{"formula": "wurtzite CdS", "sg": "P63mc", "lab value": "zone-centre LO phonon = 304 cm⁻¹ (wurtzite, A1)", "xc": "HSE06+D3", "remark": "the highest of several in any direction", "LO phonon at Γ [cm⁻¹]": 310}
{"formula": "β-potassium chromate(VI)", "xc": "PBE+D3", "remark": "the highest of several in any direction", "LO phonon at Γ [cm⁻¹]": 962}
{"formula": "InTe", "sg": "Fm-3m", "xc": "DFT-LDA", "remark": "the same as its TO mode, since it is a metal in this method", "LO phonon at Γ [cm⁻¹]": 92.9}
{"formula": "bismuth telluride iodide", "sg": "P3m1", "xc": "HSE06+D3", "remark": "the highest of several in any direction", "LO phonon at Γ [cm⁻¹]": 164}
{"formula": "NaCl-type ytterbium monosulfide", "lab value": "zone-centre LO phonon = 276 cm⁻¹ (77 K, IR)", "xc": "r2SCAN+D4", "remark": "the same as its TO mode, since it is a metal in this method", "LO phonon at Γ [cm⁻¹]": 232}
{"formula": "spinel ZFO", "xc": "RPBE", "remark": "the highest of several", "LO phonon at Γ [cm⁻¹]": 484}
{"formula": "wolframite-type magnesium tungsten oxide", "xc": "r²SCAN", "remark": "the highest of several in any direction", "LO phonon at Γ [cm⁻¹]": 932}
{"formula": "rubidium hexafluorozirconate", "sg": "P-3m1", "xc": "r2SCAN0", "remark": "the highest of several in any direction", "LO phonon at Γ [cm⁻¹]": 597}
{"formula": "lithium trivanadate", "sg": "P2_1/m", "xc": "PBE+D3", "remark": "the highest of several in any direction", "LO phonon at Γ [cm⁻¹]": 1036}
{"formula": "1T-zirconium(IV) sulfide", "xc": "RPBE", "remark": "it relaxed far from the starting structure; the highest of several in any direction", "LO phonon at Γ [cm⁻¹]": 327}
{"formula": "corundum-type Mg4Ta2O9", "xc": "GGA-PBEsol", "remark": "the highest of several in any direction", "LO phonon at Γ [cm⁻¹]": 792}
{"formula": "antimony selenoiodide", "sg": "Pnma", "xc": "r²SCAN", "remark": "the highest of several in any direction", "LO phonon at Γ [cm⁻¹]": 225}
{"formula": "zircon-type erbium orthophosphate", "xc": "GGA-PBE", "remark": "the highest of several in any direction", "LO phonon at Γ [cm⁻¹]": 1141}
{"formula": "3R-copper gallium oxide", "xc": "r²SCAN", "remark": "the highest of several in any direction", "LO phonon at Γ [cm⁻¹]": 755}
{"formula": "spinel zinc cobaltite", "xc": "r²SCAN", "remark": "the highest of several", "LO phonon at Γ [cm⁻¹]": 700}
{"formula": "tetragonal sodium thiophosphate", "sg": "P-42_1c", "xc": "revPBE", "remark": "the highest of several in any direction", "LO phonon at Γ [cm⁻¹]": 536}